Computed values

| Compound | Space group | System | Theory | Remark | Result |
|---|---|---|---|---|---|
| Mg5ZnO6 | Cmmm | neutral Mg vacancy (site 2 of 3), 24-atom cell, from the pure elements | DFT-LDA | doubtful: it includes the strain energy of another functional's geometry | ΔEf 8.36 eV |
| orthorhombic AuCu₂Sn | Ama2, orthorhombic | (1 0 0) surface plane, 6.7 Å film | SevenNet-l3i5 (machine-learned potential) | - | surface formation energy 0.72 J/m2 |
| monoclinic Ni₃Al₄ | C2/m, monoclinic | (0 0 1) surface plane, 9.0 Å film | RPBE | - | calculated E_gap 0.00 eV |
| orthorhombic AlGaZnO₄ | Imma, orthorhombic | lithium substituting for zinc, 1 in 4 | DFT (PBEsol) | - | total spin magnetic moment of the cell 0.981 μB; largest local spin magnetic moment μ_spin 0.102 μB |
| Ti₂AlN MAX phase | - | (11-20) surface plane, 5.9 Å film | DFT (PBEsol) | - | electronic density of states near the Fermi level (within about 0.2 eV) 0.670 states/eV per atom |
| orthorhombic TaNbN₂ | Imm2, orthorhombic | (1 0 0) surface plane, 8.8 Å film | DFT (PBEsol) | - | work function Φ 4.32 eV |
| trigonal GaAlN₂ | P3m1, trigonal | neutral aluminum monovacancy, 36-atom cell, from the pure elements | PW91 | doubtful: it includes the strain energy of another functional's geometry | ΔEf 8.92 eV |
| rhombohedral AlBAs₂ | R3m, rhombohedral | (11-20) surface plane, 5.6 Å film | r2SCAN meta-GGA | doubtful: it includes the strain energy of another functional's geometry | surface formation energy 0.82 J/m2 |